First-principles data

Task: estimate the RPBE result for a single Mo adatom on Mo(110), with half a layer of O in threefold hollows (2×1) (remark: the same calculation in r2SCAN+rVV10 missed its lab check on metal adatoms; a lower site may have been missed; the adatom is metastable, as it's lower once it enters or rearranges the surface).
Answer: energy of adsorption from the free atom (negative for stable adsorption) -3.316 eV